Computed values

* amorphous SiO<sub>2</sub> surface with an OH density of 4.1 nm⁻², full inhibitor layer of (tert-butyl)(dimethylamino)dimethylsilane (bound by SiMe2(tBu)(NMe2) + H* → SiC6H15* + C2H7N), 1.45 nm² supercell, coverage of 2.1 molecules/nm²: rev-vdW-DF2//r2SCAN+rVV10 (remark: r2SCAN+rVV10 missed its lab check on layers' densities and losses; one patch of a glass that a learned potential made; the slab has a lower form) mean ΔE<sub>rxn</sub> per molecule -0.89 eV, ΔE<sub>rxn</sub> for re-adsorbing the most weakly bound molecule -0.61 eV
* gaseous SH(NEt2)⁺, doublet, cation of: (diethylamido)hydridosulfur: ωB97X-D3(BJ) S partial atomic charge (Hirshfeld) 0.31 e, Hirshfeld atomic charge of the terminal H on the S centre 0.12 e, diethylamido (NEt2) Hirshfeld group charge 0.57 e, Hirshfeld spin population on the S atom 0.39, unpaired spin population on the terminal H of the central S from Hirshfeld analysis 0.01, NEt2 Hirshfeld spin population 0.60
* reaction Ta(CH<sub>3</sub>)<sub>3</sub>Cl<sub>2</sub>* + AlI<sub>2</sub>* → Ta(CH<sub>3</sub>)<sub>3</sub>Cl* + AlClI<sub>2</sub>* on the Al-terminated Al<sub>3</sub>Ta(110) surface: optB88-vdW//rev-vdW-DF2 (remark: the same calculation in rev-vdW-DF2 missed its lab check; an adsorbed state has a lower form, perhaps behind a barrier; only an estimate, as no saddle converged) activation energy relative to the separately adsorbed reactants 0.28 eV
* Cl⁻ production by DEA to gas-phase SiOCl(OH) with SiO(OH) as the neutral fragment: B2GP-PLYP-D3(BJ)//ωB97X-D3(BJ) (remark: not checked against measurements) thermodynamic threshold (T = 0 K) 0.92 eV
* gas-phase dissociation GaMe3(OH2) → GaMe3 + H2O: CCSD(T)//ωB97X-D3(BJ) (remark: not checked against measurements) BDE at 0 K 0.39 eV
* the gas-phase dissociative ionization e⁻ + SnF3(OH) → SnF3⁺ + OH + 2 e⁻: r2SCAN-D4//ωB97X-D3(BJ) (remark: not checked against measurements) thermodynamic threshold (T = 0 K) 13.67 eV
* gas-phase reaction [Li(OH)]2 → 2 Li(OH): CCSD(T)//PBE0-D3(BJ) (remark: not checked against measurements) ΔH<sub>diss</sub>(298 K) 258.0 kJ/mol
* amorphous InGaZnO_x (In/Ga/Zn molar ratio 5/1/6), Zn atom (with a share of the trapped electrons; neighbours O at 1.92, 2.03 and 2.11 Å; nearest metal In at 2.56 Å; 1.76 Å from the defect) at an O vacancy holding one H (charge -1; as H on metal; the missing O was bonded to 2 In and 2 Zn; nearest metals Zn at 1.8 Å, In at 2.0 Å, Zn at 2.3 Å, In at 2.7 Å and In at 3.7 Å): r2SCAN ΔSCF (remark: not checked against measurements; a learned potential made the glass; it may ionize in a larger cell; metals trap two of the electrons, and in HSE06 such forms are almost never as stable as charge +1; without the cell's charged background, about 0.2 eV higher per unit of positive charge) E<sub>B</sub>(Zn 2p) − ⟨E<sub>B</sub>(Zn 2p, defect-free film)⟩ -0.18 eV
* Si(100)-(2×1), with one H on each dimer atom, reaction Si-H* + MoCl5 → Si-Cl* + MoHCl4 (ligand's swap with surface hydrogen), 1.18 nm² cell: RPBE//r2SCAN+rVV10 (remark: not checked against measurements) E<sub>a</sub> from the adsorbed state 0.60 eV, energy of the transition state above the separated reactants 1.10 eV, reverse activation barrier measured from the adsorbed final state 0.91 eV, overall energy barrier including desorption (largest rise from any state to a later one) 1.10 eV
* GaAs (F-43m) at a substitutional Sn doping level of 8.1×10²⁰ cm⁻³ (Ga-site dopant fraction x = 3.7%), neutral dopants in a periodic supercell, undoped r2SCAN lattice parameters, without SOC: HSE06 on r2SCAN geometries (remark: this method missed its lab check; the sampled k-points may miss some valleys) absorption-edge blueshift for the pristine host with as many added electrons and a uniform compensating background 0.783 eV, optical mass m<sub>opt</sub> with the donors replaced by host atoms and jellium at the same free-electron count 0.202 m0, unscreened free-carrier plasma energy of the undoped crystal with as many electrons and a uniform neutralising background 2.36 eV
* gas-phase reaction WO2Br2 → WO2Br + Br: a collision-limit estimate on PBE0-D3(BJ) (remark: not checked against measurements) log10 of the upper-bound first-order rate constant (s⁻¹) in the high-pressure limit at 200 °C -24.7, log10 of the upper-bound first-order rate constant (s⁻¹) in the high-pressure limit at 300 °C -17.3, log10 of the upper-bound first-order rate constant (s⁻¹) in the high-pressure limit at 400 °C -12.2
* gaseous GaHMe, name: hydrido(methyl)gallium: r2SCAN-D4//ωB97X-D3(BJ) (remark: not checked against measurements) IP_vert 7.58 eV, AIE 6.54 eV, VEA 0.51 eV, adiabatic electron affinity 0.94 eV, vertical electron detachment energy of the anion 1.25 eV
* InGaZnO<sub>4</sub> in the amorphous state, O atom (bonded to 2 In and 1 Ga at 1.93 to 2.19 Å), pristine, quenched model 4: DFT (r2SCAN) (remark: such values missed their lab check; a learned potential made the glass) ¹⁷O NMR quadrupolar coupling parameter C_Q 4.18 MHz, η (EFG) 0.33
* SiCl<sub>3</sub>N(CH<sub>3</sub>)<sub>2</sub>* dissociation to N(CH<sub>3</sub>)<sub>2</sub>* + SiCl<sub>3</sub>* on Si-terminated TiSi<sub>2</sub> (C54) (111): r2SCAN+rVV10//rev-vdW-DF2 (remark: the same calculation in rev-vdW-DF2 missed its lab check; only an estimate, as no saddle converged) E<sub>a</sub> from the adsorbed reactant 1.41 eV, transition-state energy referenced to the vapor-phase reactant 0.74 eV
* pristine (0001) facet of β-phase Si<sub>3</sub>N<sub>4</sub>, F atom (bonded to Si of the surface; one of 2 alike) of reacted WF6 (split into F4W (on N and Si) and 2 × F (on Si)), areal coverage of 0.67 per square nanometer: PBEsol ΔSCF on r2SCAN+rVV10 geometries (remark: not checked against measurements; the surface is metastable, as it has a lower form; other products may be lower) F 1s core-level shift (CLS) from the line of F bound to W in gas-phase WF<sub>6</sub> -1.64 eV
* the reaction CHCHCHCC* → CHCHCC* + CH* on Cu(111): rev-vdW-DF2 (remark: not checked against measurements) surface reaction energy ΔE, each adsorbate in its own cell 1.36 eV
* amorphous In-Ga-O with In:Ga = 1:1, O atom (bonded to 2 In and 2 Ga; 3.17 Å from the defect) at interstitial H (charge +1; as a hydroxyl; nearest metals Ga at 2.4 Å, In at 2.6 Å, In at 2.6 Å, In at 2.9 Å and In at 3.2 Å): DFT (r2SCAN) (remark: such values missed their lab check; a learned potential made the glass) ¹⁷O NMR quadrupolar coupling parameter C_Q 3.62 MHz, η (EFG) 0.24
* ZrO<sub>2</sub> (polar orthorhombic Pca2₁) doped with Mn on 3.12% of the cation sublattice and charge-balanced by vacancies on 1.56% of O sites, σ = 0, single SQS configuration, Zr<sub>31</sub>MnO<sub>63</sub>: DFT (LDA) (remark: not checked against measurements) cell length a 5.206 Å, b-axis length 5.013 Å, c-axis length 5.042 Å
* perovskite-type SrTiO<sub>3</sub>, film with -3% equibiaxial strain in the (001) plane, I4cm symmetry, axes a<sub>pc</sub> ≤ b<sub>pc</sub>, monodomain, cell fully clamped, 0 K: DFT (LDA) (remark: the same calculation in r2SCAN+rVV10 missed its lab check; the cell is polar, so this may be a frozen ferroelectric's response; omits the quantum motion that keeps real SrTiO3 non-polar) avg. static dielectric constant κ 60.9, static out-of-plane permittivity 47.9, static dielectric constant along a 67.4, static permittivity ε<sub>b</sub> 67.4, static ε<sub>r</sub> along c 47.9
* substitutional defect Ru_Pt in an unsupported 1T-PtSe<sub>2</sub> sheet one monolayer thick: rev-vdW-DF2 (remark: such values missed their lab check) (+/0) charge transition level above the VBM -0.11 eV, donor ionization energy (+/0) 1.41 eV, ε(+1/0) vs. vacuum -5.97 eV, acceptor ionization energy (0/-) 0.90 eV, (0/-) charge transition level below the CBM 0.40 eV, ε(0/-1) vs. vacuum -4.96 eV
* a free-standing (001) film of 6 cation layers cut from tetragonal (P42/nmc) ZrO2, indexed on a 3.6 × 3.6 × 5.2 Å cell, with 4 H2O taken up on each face per 26 Å² cell: r2SCAN+rVV10 (remark: not checked against measurements; it may have no barrier to the lower form; some molecules are loosely bound and turn easily; sensitive to the arrangement of H; only metastable; the k-mesh can miss a band edge) mean electron affinity χ of the two faces, referenced to the bulk conduction band minimum 2.95 eV
* tungsten monocarbide (No. 187), Si incorporated on the W sublattice: RPBE on r2SCAN geometries (remark: not checked against measurements) Si impurity formation energy, referenced to bulk Si and bulk W 4.19 eV
* Ru(acac)3* → Ru(acac)2* + acac* on Ru(10-15), acac: acetylacetonate: RPBE//rev-vdW-DF2 (remark: this method puts whole depositions too far uphill) surface reaction energy ΔE, each adsorbate in its own cell -1.69 eV
* oxygen vacancy in amorphous In–Zn–O (In:Zn = 1:1): DD-PBE0 (remark: a learned potential made the glass; not checked against measurements; leaves out sites that trap nothing; some of its traps are shallow in r2SCAN, and may ionise in a larger cell) standard deviation among sites of the thermodynamic charge transition level (+2/0) 0.37 eV, transition energy E(+2/0), standard deviation over sites, after any downhill jump in each charge state 0.31 eV, standard deviation over sites of the +2/0 transition level, both charges at one site 0.28 eV